DFT-r2SCAN gives C on Si's site near the interface of nitrided SiO2 on the polar faces of 4H-SiC (1.1 Å into the 4H-SiC from interface 2, the C face, (000-1), of 4H-SiC against nitrided SiO2, at a site bonded to 2 C + 2 N) (remark: one site in one model; includes a wider rearrangement of the stack; its rebonding leaves an atom further out short of a bond; the same calculation in HSE06 missed its lab check) an ε(+1/0) − E_VBM, 4H-SiC of 0.73 eV.